Simulation summary

compound & symmetry & functional & elastic shear modulus [GPa] & elastic modulus (E) [GPa] & Poisson ratio (ν) & D$_{calc}$ [g/cc] & B [GPa] & universal anisotropy index (5G_V/G$_{R}$ + K$_{V}$/K$_{R}$ − 6) \\
\hline
TlSrVS4 & P21/m & r2SCAN+rVV10 & 9.4 & 25.2 & 0.33 & 4.31 & 24.4 & 2.8 \\
hexagonal SrPd$_{6}$Al$_{4}$ & P$\bar{6}$m2, no. 187 & DFT (r2SCAN) & 50.5 & 134 & 0.32 & 7.59 & 127 & 0.17 \\